First-principles data

formula	symmetry	case	theory	remark	result	measured
monoclinic Rb₂ThSnS₄	P2/m, No. 10	-	PET-MAD-S 1.6 (machine-learned potential)	-	incompressibility 37 GPa	-
rhombohedral BaPdHgGa	R3m, No. 160	-	r2SCAN+SOC	-	mean density of states in a window of roughly ±0.2 eV centred on EF 0.523 states/eV per atom; average band velocity magnitude at EF 5.359 10⁵ m/s	-
tetragonal K₂CdSnO₄	I4̄, No. 82	-	r2SCAN+D3(BJ)-ATM	-	E_form -1.64 eV per atom	-
monoclinic NbV₃O₁₀	Pm, No. 6	-	HSE06+D3(BJ)	-	calculated band gap 3.13 eV	-
orthorhombic CdSb₂	Pna2₁, No. 33	-	r²SCAN	without LO-TO splitting	highest phonon wavenumber at q = 0 (without LO–TO splitting) 183 cm-1	-
orthorhombic BaScAgS₂Se	Cmcm, No. 63	-	rMS-RPBEl	-	E_form -1.46 eV per atom	-
cubic MgTi₃C	Pm3̄m, No. 221	-	LDA	-	lowest zone-center optical phonon frequency (negative if imaginary) 214.4 cm-1	-
tetragonal ZnTa₂O₆	P4₂/mnm, No. 136	-3% uniaxial strain along [001]	HSE	-	calculated Eg (direct) 4.514 eV	unstrained ZnTa2O6 (Pbcn): band gap = 4.36 eV